Simulation summary

We ran transition-state theory on r²SCAN+rVV10 on the reaction Ru(tmm)(CO)3 → C7H5O3Ru* + H* (by C-H scission; Ru(tmm)(CO)3 = tricarbonyl(trimethylenemethane)ruthenium) at a full inhibitor layer of butanoic acid (bound by nPrCOOH → C4H7O2* + ½ H2; 6.3 per nm²), less one molecule per cell, on bare Ru(0001) (1.57 nm² cell, gas at 10 Pa) (remark: not checked against measurements; from a constrained structure, not a true saddle; the inhibitors move aside, over an unknown barrier; the top may be a constrained point on the way into the layer; with estimated vibrations) and found that its Arrhenius activation energy of the reaction from the adsorbed state (250 °C) is 1.92 eV, its log10 of the prefactor of the reaction from the adsorbed state in s⁻¹ (250 °C) is 12.1, its log10 of the rate constant of the reaction from the adsorbed state in s⁻¹ (250 °C) is -6.5, its log10 of the reverse rate constant in s⁻¹ (250 °C) is 2.2 and its log10 of the reaction probability per collision (250 °C) is -21.5.
We ran transition-state theory on r²SCAN+rVV10 on the reaction [C6H6N]* + AlCl3 → Cl* + [C6H6N]AlCl2 at a full inhibitor layer of aniline (bound by aniline → C6H6N* + ½ H2; 5.4 per nm²) on clean Cu(111) (1.48 nm² cell, gas at 10 Pa) (remark: not checked against measurements; a lower path may exist; a surface atom is drawn up, over an unknown barrier; an inhibitor lifts off the surface, over an unknown barrier; from a constrained structure, not a true saddle; includes a rearrangement of the surface; with estimated vibrations) and found that its log10 of the prefactor of the reaction from the adsorbed state in s⁻¹ (250 °C) is 13.1 and its log10 of the rate constant of the reaction from the adsorbed state in s⁻¹ (250 °C) is -14.8.
When the reaction Mo(CO)6 → Mo(CO)5* + CO* at a full inhibitor layer of 3-hexyne (bound by hexyne → C6H9* + ½ H2; 3.3 per nm²) on clean Mo(110) (1.54 nm² cell) is calculated with r²SCAN+rVV10 (remark: not checked against measurements; an unconfirmed saddle), the transition-state energy (relative to the separated reactants) is 1.25 eV, the activation barrier (from the adsorbed state) is 1.73 eV and the shift of the transition-state energy by the inhibitor (inhibited less uninhibited surface, each at its best site) is 6.57 eV.
When the reaction Ru(tmm)(CO)3 → C7H5O3Ru* + H* (by C-H scission, and then H2O leaves to the gas; Ru(tmm)(CO)3 = tricarbonyl(trimethylenemethane)ruthenium) at a full inhibitor layer of ethanol (bound by EtOH + OH* → C2H5O* + H2O; 5.7 per nm²), less one molecule per cell, on wurtzite CoO(0001) with 5.7 bridging OH per nm² (a model of cobalt's native oxide) (1.40 nm² cell, gas at 10 Pa) is calculated with transition-state theory on optB88-vdW//r²SCAN+rVV10 (remark: not checked against measurements; from a constrained structure, not a true saddle; other bonds change too; the inhibitors move aside, over an unknown barrier; this method nearly closes the oxide's gap; with estimated vibrations), the log10 of the reverse rate constant in s⁻¹ (250 °C) is 5.6.
When H2 adsorbed on a-SiO₂ (4.1 OH/nm²) bearing O-Ru(EtCp)* formed by O-H* + Ru(EtCp)(NC4H4) → O-Ru(EtCp)* + C4H4NH (1.45 nm² cell) is calculated with r²SCAN+rVV10 (remark: not checked against measurements; one patch of a glass that a learned potential made; the precursor's own reaction is doubtful; the slab has a lower form), the molecular adsorption energy (negative if bound) is -0.45 eV.
When the reaction [C6H12BO2]* + Hf(NMe2)4 → NMe2* + [C6H12BO2]Hf(NMe2)3* (Hf(NMe2)4 = tetrakis(dimethylamido)hafnium) at a full inhibitor layer of pinacolborane (bound by HBpin → BC6H12O2* + ½ H2; 2.7 per nm²) on clean W(110) (1.48 nm² cell, gas at 10 Pa) is calculated with transition-state theory on optB88-vdW//r²SCAN+rVV10 (remark: not checked against measurements; from a constrained structure, not a true saddle; the final products' energy is unknown; with estimated vibrations), the log10 of the net rate per site in s⁻¹, ignoring competing reactions (150 °C) is -53.8, the log10 of the net rate per site in s⁻¹, ignoring competing reactions (250 °C) is -44.8 and the log10 of the net rate per site in s⁻¹, ignoring competing reactions (350 °C) is -38.7.
We ran transition-state theory on r²SCAN+rVV10 on the reaction Mo(CO)6 → MoC6O6* (in which its C bonds to the surface's O) on bare a-HfO₂ (1.19 nm² cell, gas at 10 Pa) (remark: this method missed its lab check on sticking probabilities; one patch of a glass that a learned potential made) and found that its log10 of the prefactor of the reaction from the adsorbed state in s⁻¹ (250 °C) is 12.5 and its log10 of the rate constant of the reaction from the adsorbed state in s⁻¹ (250 °C) is 8.2.
We ran transition-state theory on r²SCAN+rVV10 on the reaction Mo(CO)6 → Mo(CO)5* + CO* at a full inhibitor layer of methanesulfonic acid (bound by MeSO3H → CH3SO3* + ½ H2; 5.6 per nm²) on bare TiN(100) (1.78 nm² cell, gas at 10 Pa) (remark: not checked against measurements; from a constrained structure, not a true saddle; its electronic state is in doubt; the final products' energy is unknown; with estimated vibrations) and found that its log10 of the net rate per site in s⁻¹, ignoring competing reactions (150 °C) is -79.6, its log10 of the net rate per site in s⁻¹, ignoring competing reactions (250 °C) is -64.8 and its log10 of the net rate per site in s⁻¹, ignoring competing reactions (350 °C) is -54.6.
We ran transition-state theory on rev-vdW-DF2//r²SCAN+rVV10 on the reaction N-H* + HfCl4 → N-HfCl3* + HCl at a full inhibitor layer of (3-aminopropyl)triethoxysilane (bound by APTES → SiC9H22NO3* + H*; 1.7 per nm²) on NH₂/NH-terminated amorphous Si₃N₄ (4.3 NH₂/nm², 4.3 NH/nm²) (1.16 nm² cell, gas at 10 Pa) (remark: not checked against measurements; its edge-sharing tetrahedra may be unusually reactive; one patch of a glass that a learned potential made; other bonds change too; the reference layer relaxed to a lower form; the slab has a lower form; with estimated vibrations) and found that its log10 of the reverse rate constant in s⁻¹ (250 °C) is 9.2, its Arrhenius activation energy of desorption of the gaseous product (250 °C) is 0.75 eV and its log10 of the rate constant of desorption of the gaseous product in s⁻¹ (250 °C) is 8.5.
When MoF6 adsorbed on θ-phase TaN(0001) capped by one monolayer of NH in the next N positions (0.89 nm² cell, gas at 10 Pa) is calculated with transition-state theory on optB88-vdW//r²SCAN+rVV10 (remark: not checked against measurements; includes a rearrangement of the surface; its electronic state is in doubt), the log10 of the equilibrium fractional coverage by the intact molecule, ignoring reactions (250 °C) is -0.1.
When the reaction O-H* + Hf(OiPr)4 → O-Hf(OiPr)3* + iPrOH (Hf(OiPr)4 = tetraisopropoxohafnium) on amorphous Al2O3 with 7.2 OH per nm² (2.22 nm² cell) is calculated with rev-vdW-DF2//r²SCAN+rVV10 (remark: r2SCAN+rVV10 missed its lab check on barriers; a lower path may exist; one patch of a glass that a learned potential made; the slab has a lower form), the transition-state energy (relative to the separated reactants) is -2.02 eV.
When the reaction Ru(tmm)(CO)3 → C7H5O3Ru* + H* (by C-H scission; Ru(tmm)(CO)3 = tricarbonyl(trimethylenemethane)ruthenium) at a full inhibitor layer of pyridine (bound by pyridine → C5H4N* + ½ H2; 4.2 per nm²), less one molecule per cell, on clean Pt(111) (1.67 nm² cell, gas at 10 Pa) is calculated with transition-state theory on rev-vdW-DF2//r²SCAN+rVV10 (remark: not checked against measurements; from a constrained structure, not a true saddle; the inhibitors move aside, over an unknown barrier; the rate leaves out the wait in a deeper state, so may be far too fast; the top may be a constrained point on the way into the layer; with estimated vibrations), the log10 of the net rate per site in s⁻¹, ignoring competing reactions (150 °C) is -9.7, the log10 of the net rate per site in s⁻¹, ignoring competing reactions (250 °C) is -8.1 and the log10 of the net rate per site in s⁻¹, ignoring competing reactions (350 °C) is -7.0.
When the reaction Si-H* + GeCl4 → Si-GeCl3* + HCl on 2×1 reconstruction of the Si₀.₅Ge₀.₅ (100) surface terminated with one hydrogen per dimerized atom (1.22 nm² cell) is calculated with HSE06-D3(BJ)//r²SCAN+rVV10 (remark: not checked against measurements; one random arrangement of the alloy; other bonds change too), the reaction energy (from the separated reactants to the adsorbed products) is -0.71 eV, the reaction energy (from the separated reactants to the separated products) is -0.56 eV and the desorption energy of the gaseous product is 0.15 eV.
When the reaction MoOCl4 → MoOCl4 (which only trades Cl with the surface, and is left with no bond to it) on Si(100)-(2×1) with Cl-Si-Si-Cl surface dimers (one Cl per dimer atom) (1.18 nm² cell, gas at 10 Pa) is calculated with transition-state theory on HSE06-D3(BJ)//r²SCAN+rVV10 (remark: r2SCAN+rVV10 missed its lab check on sticking probabilities; the saddle covers only part of the step), the Arrhenius activation energy of the reaction from the adsorbed state (250 °C) is 1.08 eV, the log10 of the rate constant of the reaction from the adsorbed state in s⁻¹ (250 °C) is 1.3 and the log10 of the forward rate per site in s⁻¹, ignoring the reverse reaction (250 °C) is -6.8.
We ran transition-state theory on optB88-vdW//r²SCAN+rVV10 on HfCl4 adsorbed on a full inhibitor layer of butylphosphonic acid (bound by BuPO3H2 + OH* → PC4H10O3* + H2O; 1.4 per nm²) on a-WO₃ with 4.1 OH/nm² (W native oxide model) (1.46 nm² cell) (remark: not checked against measurements; one patch of a glass that a learned potential made; the adsorbed precursor has a lower state, perhaps behind a barrier; with estimated vibrations) and found that its Arrhenius activation energy of molecular desorption (250 °C) is 1.17 eV, its log10 of the rate constant of molecular desorption in s⁻¹ (150 °C) is 3.5, its log10 of the rate constant of molecular desorption in s⁻¹ (250 °C) is 6.2 and its log10 of the rate constant of molecular desorption in s⁻¹ (350 °C) is 8.0.
When the reaction [C4H7O]* + Hf(NMe2)4 → NMe2* + [C4H7O]Hf(NMe2)3* (Hf(NMe2)4 = tetrakis(dimethylamido)hafnium) at a full inhibitor layer of butanal (bound by butanal → C4H7O* + ½ H2; 6.1 per nm²), less one molecule per cell, on clean Co(0001) (1.47 nm² cell, gas at 10 Pa) is calculated with transition-state theory on rev-vdW-DF2//r²SCAN+rVV10 (remark: not checked against measurements; from a constrained structure, not a true saddle; the final products' energy is unknown; the reference layer relaxed to a lower form; with estimated vibrations), the log10 of the net rate per site in s⁻¹, ignoring competing reactions (150 °C) is -47.9, the log10 of the net rate per site in s⁻¹, ignoring competing reactions (250 °C) is -39.7 and the log10 of the net rate per site in s⁻¹, ignoring competing reactions (350 °C) is -34.2.